{"formula": "Ti₂AgAl", "sg": "P4/mmm, No. 123", "xc": "r2SCAN meta-GGA", "volume per atom [Å3/atom]": 17}
{"formula": "Na₆MoN₄", "sg": "P6₃mc, No. 186", "xc": "r2SCAN meta-GGA", "ΔHf [eV/atom]": -0.4}
{"formula": "K2NaThF8", "sg": "Pmmm", "xc": "r2SCAN meta-GGA", "mh* (∥ c) [m0]": 6.5, "mh* along a [m0]": 6.6, "effective hole mass parallel to b [m0]": 30}
{"formula": "CaPbMo₂O₈", "sg": "P-3m1, No. 164", "xc": "r2SCAN shifted to the HSE06 gap", "static refractive index n(0)": 1.93, "ε_inf": 3.74, "index of refraction at 589 nm": 1.98, "zero-frequency electronic birefringence Δn(0)": 0.009, "Δn(589 nm)": 0.000, "Abbe value": 26}
{"formula": "PbAcTaO₆", "sg": "P-31c, No. 163", "xc": "r2SCAN meta-GGA", "ΔE_hull [meV per atom]": 71, "atomization energy per atom [eV/atom]": 6.09, "density [g/cc]": 8.42, "formation energy with SOC [eV/atom]": -2.574}
{"formula": "YIr", "sg": "Pnma, No. 62", "xc": "r2SCAN meta-GGA", "4d-projected electron count per Y site in the occupied bands": 1.9, "occupied Y 4d band center relative to the Fermi level [eV]": -2.22, "5d-projected electron count per Ir site in the occupied bands": 8.1, "occupied Ir 5d band center relative to the Fermi level [eV]": -2.40}
{"formula": "Ba₃ScPu₂O₉", "sg": "P3m1, No. 156", "xc": "r2SCAN+U", "ΔE_hull [meV per atom]": 19, "density [g/cc]": 7.59}
{"formula": "Ba₂Sb₂Te", "sg": "I4/mmm, No. 139", "case": "Sb-121 Moessbauer spectrometry", "xc": "r2SCAN+rVV10", "δ(Sb) relative to InSb [mm/s]": -1.24, "Sb quadrupole coupling constant [mm/s]": 22.36, "electric field gradient (EFG) Vzz at antimony nuclei [×10²¹ V/m²]": -51.0, "EFG asymmetry parameter η at the Sb site": 0.00}
{"formula": "YMnSi₂", "sg": "Pnma, No. 62", "xc": "r2SCAN meta-GGA", "4d-projected electron count per Y site in the occupied bands": 2.3, "occupied Y 4d band center relative to the Fermi level [eV]": -2.75, "3d-projected electron count per Mn site in the occupied bands": 5.8, "occupied Mn 3d band center relative to the Fermi level [eV]": -2.48, "3p-projected electron count per Si site in the occupied bands": 3.0, "occupied Si 3p band center relative to the Fermi level [eV]": -3.69}
{"formula": "C₂₈H₁₈Br₄CuF₂N₂O₂", "sg": "C2, No. 5", "xc": "r2SCAN+rVV10", "theoretical VBM–CBM gap [eV]": 1.5}
{"formula": "ordered CoIn₀.₅Ga₀.₅", "sg": "P4/mmm, No. 123", "xc": "r2SCAN meta-GGA", "net magnetization [μB/atom]": 0.0}
{"formula": "Ca₃RhN₃", "sg": "Cmcm, No. 63", "xc": "r2SCAN meta-GGA", "interband part of Im ε(ω) at a photon energy of 0.5 eV": 3.8, "interband part of Im ε(ω) at a photon energy of 0.75 eV": 2.9, "interband part of Im ε(ω) at a photon energy of 1 eV": 2.1, "interband part of Im ε(ω) at a photon energy of 1.25 eV": 2.6, "interband part of Im ε(ω) at a photon energy of 1.5 eV": 2.9, "interband part of Im ε(ω) at a photon energy of 2 eV": 4.3}